Calculated properties

Calculations on MnFe4 in Fmmm with r²SCAN yield a bulk modulus of 110 GPa.

Calculations on cubic zirconium carbide with r²SCAN yield a bulk modulus of 231 GPa. In the lab, it shows a bulk modulus of 226 GPa (initial value from lattice parameter compression, shock-based marker pressure scale, high-pressure X-ray diffraction).

With r2SCAN+rVV10, we obtain for CuMg2InSe4 in I-42m, no. 121 a bulk modulus of 57 GPa.

Calculations on BaNdAlO4 in I4mm, no. 107 with r²SCAN yield a bulk modulus of 150 GPa.

Calculations on Pd3Se2 in R32, no. 155 with r²SCAN yield a bulk modulus of 98 GPa.

With r²SCAN, we obtain for NaAu3O4 in P21/c, no. 14 a bulk modulus of 84 GPa.

Calculations on TcNi6Ga in P4/mmm, no. 123 with r²SCAN yield a bulk modulus of 224 GPa.

Calculations on Zn2In2S5 in P63mc, no. 186 with r2SCAN+rVV10 yield a bulk modulus of 63 GPa.

Calculations on ScIn2S4 in C2/m with r²SCAN yield a bulk modulus of 49 GPa.

With r²SCAN, we obtain for KCuS in Pnma a bulk modulus of 19 GPa.

With r²SCAN, we obtain for BaLuCuFeO5 in P4mm a bulk modulus of 123 GPa.

Calculations on Sc5SbTe5 in C2/m, no. 12 with r²SCAN yield a bulk modulus of 56 GPa.

With r²SCAN, we obtain for MnC6H2O4N2·2H2O in P-1, no. 2 a bulk modulus of 22 GPa.

Calculations on BaMnGaF7 in C2/c, no. 15 with r2SCAN+U yield a bulk modulus of 71 GPa.

With r²SCAN, we obtain for AgHg2BS4 in I-4, no. 82 a bulk modulus of 72 GPa.

Calculations on Cu2ZnIn2S5 in Cm, no. 8 with r²SCAN yield a bulk modulus of 74 GPa.

Calculations on Cs4FeO3 in P-1, no. 2 with r2SCAN+U yield a bulk modulus of 26 GPa.

Calculations on Na3AlF6 in P21/c with r²SCAN yield a bulk modulus of 58 GPa.

Calculations on Bi3Se2S in P-3m1, no. 164 with r2SCAN+rVV10 yield a bulk modulus of 36 GPa.

With r²SCAN, we obtain for ZrPt8 in I4/mmm, no. 139 a bulk modulus of 254 GPa.

Calculations on Sc4Te5S in C2/m with r2SCAN+rVV10 yield a bulk modulus of 43 GPa.

With r²SCAN, we obtain for La2Ni2Cd3 in Cmmm, no. 65 a bulk modulus of 58 GPa.

Calculations on CaSn5O11 in Cmcm with r²SCAN yield a bulk modulus of 157 GPa.

Calculations on Ca3PbSe4 in Pmmm, no. 47 with r²SCAN yield a bulk modulus of 52 GPa.

Calculations on ZnBeSe2 in I-42d, no. 122 with r2SCAN+rVV10 yield a bulk modulus of 74 GPa.

Calculations on TiRu3O8 in Immm, no. 71 with r²SCAN yield a bulk modulus of 255 GPa.

With r²SCAN, we obtain for Ba2Ru3O10 in C2/m, no. 12 a bulk modulus of 116 GPa.

With r2SCAN+rVV10, we obtain for Tl2Sb3Te6 in C2/m, no. 12 a bulk modulus of 30 GPa.

Calculations on Mn13Fe3 in Amm2, no. 38 with r²SCAN yield a bulk modulus of 89 GPa.

With r2SCAN+rVV10, we obtain for AuSn3Se2 in I4/mmm, no. 139 a bulk modulus of 64 GPa.

Calculations on CaLa4Si3O13 in P-3, no. 147 with r²SCAN yield a bulk modulus of 125 GPa.

With PBEsol, we obtain for Co3Sn2 in Pnma, no. 62 a bulk modulus of 171 GPa.